First-principles data

HSE06 gives a substitutional Bi dopant (Bi_Si) in diamond cubic silicon [Fd-3m, cubic] (charge 0, spin 1/2, about Td symmetry, nucleus: Si with 4 Si at 2.35 to 2.36 Å, 5.78 Å from the atom with the most spin, mean of 12 alike) (remark: the cell is far too small for this state; the isotropic part lacks core polarization) a principal ²⁹Si hyperfine value (smallest in size) of -19.4 MHz, a principal ²⁹Si hyperfine value (middle in size) of -19.6 MHz and a principal ²⁹Si hyperfine value (largest in size) of -19.9 MHz.

HSE06 predicts that a substitutional Ge impurity at the Si site paired with a substitutional B impurity at the C site (Ge_Si–B_C) in 4H-silicon carbide (4H polytype, charge 0, spin 1/2, on the hexagonal site of Si and the quasi-cubic site of C, about C1 symmetry, nucleus: Si with 4 C at 1.88 to 1.89 Å, 4.81 Å from the atom with the most spin) (remark: rough, as it's sensitive to the k-mesh; the isotropic part lacks core polarization) has a principal ²⁹Si hyperfine value (smallest in size) of 5.32 MHz, a principal ²⁹Si hyperfine value (middle in size) of 13.5 MHz and a principal ²⁹Si hyperfine value (largest in size) of 14.0 MHz.